orthorhombic TaLaON₂ [Ima2]; r2SCAN+rVV10; mass density 9.18 g/cm3; cohesive energy per atom 7.32 eV atom⁻¹
RbCrV2O7 [P2/c]; r2SCAN+U; mass density 4.23 g/cm3; energy above the convex hull of competing phases 4 meV/atom
monoclinic TiGa₃O₆ [C2/m]; r2SCAN+U; mass density 5.46 g/cm3; energy above the convex hull of competing phases 30 meV/atom
Co2Al2Si [P-3m1]; DFT (r2SCAN); mass density 5.26 g/cm3; energy above the convex hull of competing phases 31 meV/atom; cohesive energy per atom 4.71 eV atom⁻¹; total DOS at the Fermi energy 0.59 per eV per atom
monoclinic Sn₂ZnV₂ [Pm]; DFT (r2SCAN); mass density 6.64 g/cm3; energy above the convex hull of competing phases 90 meV/atom; cohesive energy per atom 3.49 eV atom⁻¹; total DOS at the Fermi energy 0.28 per eV per atom
PdTiO2 [Pmma]; r2SCAN+U; mass density 6.18 g/cm3; energy above the convex hull of competing phases 106 meV/atom; total DOS at the Fermi energy 0.34 per eV per atom
monoclinic V₃NaO₆ [P2₁/c]; DFT (r2SCAN); mass density 4.39 g/cm3; energy above the convex hull of competing phases 18 meV/atom; cohesive energy per atom 5.80 eV atom⁻¹
orthorhombic Sc₂Ca₂O₅ [Pnnm]; DFT (r2SCAN); mass density 3.78 g/cm3; energy above the convex hull of competing phases 24 meV/atom; cohesive energy per atom 6.50 eV atom⁻¹